DFT results

bare wurtzite ZnO(10-10), ordered monolayer of the phosphonic acid C18H39O3P (R-PO(OH)2 → RPO3H* + H*, R = octadecyl, H* on a surface anion) by rev-vdW-DF2 (remark: this kind of calculation missed its lab check; at one density or more, a proton has passed between the heads, so the equation gives their average form; at one density or more, protons moved, so the layer isn't quite the equation's product) -> surface coverage that minimizes the energy per molecule (out of 2.39, 2.98 and 3.98) 2.39 molecules/nm²
monoclinic Hf0.5Zr0.5O2 (P21/c) alloyed with Ti at 6.25% of the metal sites, coherent with the (001) plane of the polar phase at -1% biaxial strain, in its own most stable orientation, one SQS supercell (Hf15Zr15Ti2O64) by r²SCAN (remark: not checked against measurements) -> total energy relative to the ferroelectric orthorhombic (Pca2_1) film -49.5 meV per formula unit
wurtzite-phase Al0.75Sc0.25N (0001) layer between two grounded N-terminated TaN (111) contacts, single-domain film 8 cation planes thick, atomically sharp contacts, less abundant cation ordered in zigzag chains, rock-salt TaN strained to match the film, interface at the tail of the polarization vector by r²SCAN+rVV10 (remark: not checked against measurements; an electrode reconstructed) -> areal density of contacts between aluminum in the film and tantalum in the electrode 13.9 per nm², d_min(Al_film–Ta_electrode) 2.90 Å, ⟨d⟩ of Al(film)–Ta(electrode) contacts 2.95 Å, areal density of contacts between scandium in the film and tantalum in the electrode 11.1 per nm², d_min(Sc_film–Ta_electrode) 3.01 Å, ⟨d⟩ of Sc(film)–Ta(electrode) contacts 3.69 Å
substitutional Cl at the W site 5.1 Å below the Si-terminated (112) surface of tetragonal WSi2, Cl does not stay on-site when relaxed by BEEF-vdW on rescaled rev-vdW-DF2 geometries (remark: the same calculation in rev-vdW-DF2 missed its lab check on pure metals) -> E_sub (Cl from HCl(g) − ½H2(g), W to W(s)) 6.46 eV
non-crystalline InGaZnO4 formed by cooling at 3 kelvin per picosecond, O atom (neighbours Ga at 1.95 Å (which has 4 O), Zn at 1.98 Å (4 O), Ga at 2.06 Å (5 O), Zn at 2.11 Å (4 O); H at 2.26 Å; 2.26 Å from the defect) at interstitial H (charge 0; as H on metal; nearest metals Zn at 1.8 Å, Ga at 2.1 Å, Ga at 2.4 Å, Ga at 2.6 Å and Ga at 3.3 Å) by r²SCAN (remark: a learned potential made the glass; the structure isn't a minimum in HSE06; this form is never the stable one in HSE06) -> Ns↑ − Ns↓ in the atom's PAW sphere 0.006 electrons, l = 1 projected spin population in the atom's PAW augmentation sphere 0.128 electrons
an isolated pair of neutral Ni and Pb atoms, lowest electronic state found, relative to the separate atoms by scalar-relativistic MP2 (remark: not checked against measurements; lacks spin-orbit coupling, which matters here; far from CCSD(T), as second order isn't enough) -> two-body interaction energy at 1.5 Å separation 16.39 eV, two-body interaction energy at 1.6 Å separation 8.253 eV, two-body interaction energy at 1.8 Å separation -0.402 eV, two-body interaction energy at 2 Å separation -3.814 eV
aqueous conversion of [Co(C2H4O7P2)(H2O)4]²⁻ (octahedral, quartet, ligand bound by 2 phosphoryl O, protonated at alcohol O) to [Co(C2H5O7P2)(OH)(H2O)]²⁻ (tetrahedral, quartet, ligand bound by 2 phosphoryl O, protonated at alcohol O and phosphoryl O), balanced by liquid water; ligand, in any protonation state: 1-hydroxyethane-1,1-diphosphonate by ωB97M-V/SMD//B3LYP-D4 with no outer waters (remark: not checked against measurements) -> Gibbs energy change under standard-state conditions at 25 °C 11.0 kJ mol⁻¹
wurtzite GaN doped with 8.33% Sc on the cation sites, (0001) film, -1% biaxial strain, one Ga44Sc4N48 SQS, single-domain by PBEsol (remark: the same calculation in r2SCAN+rVV10 missed its lab check) -> d33,f (clamped film, out-of-plane) 2.18 pm/V